Calculated properties

ordered In0.6Al0.4P in Cm, monoclinic, neutral Al-on-In antisite defect (site 2 of 3), 30-atom cell, from the pure elements / r²SCAN / formation enthalpy: -0.68 eV